{"formula": "Cd4SSe2Te", "sg": "R3m", "case": "+2% biaxial strain in the (10-10) plane, other dimensions held", "xc": "PBEsol", "E_strain [meV atom⁻¹]": 7.725, "mean biaxial stress (tension positive) [GPa]": 2.066}
{"formula": "tetragonal Rb2ZnGeSe4", "sg": "I-42m", "case": "-3% biaxial strain in (100), no Poisson relaxation", "xc": "PBEsol", "low-frequency dielectric constant": 9}
{"formula": "rhombohedral NaScTiPbO6", "sg": "R3", "xc": "PBEsol+U", "orientationally averaged electronic relative permittivity ε_r,∞": 5.600, "static refractive index n(0) averaged over directions": 2.366, "refractive index difference n_e − n_o": -0.013}
{"formula": "orthorhombic CaAg2SiS4", "sg": "I222", "xc": "LDA", "remark": "doubtful: the gap is so narrow that the bands may be inverted", "direction-averaged hole mass m_h (harmonic mean) [m_0]": 0.332}